Computed values

Compound & System & Method & Remark & ΔE of reaction with adsorbates at infinite separation [eV] \\
\hline
reaction Ni(CH3CH(CH3)NCHCHNC(CH3)CH3)(iPr-dad)* → Ni(iPr-dad)* + CH3CH(CH3)NCHCHNC(CH3)CH3* on Al/Ni-terminated NiAl(110) & iPr-dad: 1,4-diisopropyl-1,4-diazabutadiene & r2SCAN+rVV10//rev-vdW-DF2 & this method puts whole depositions too far uphill & -0.33 \\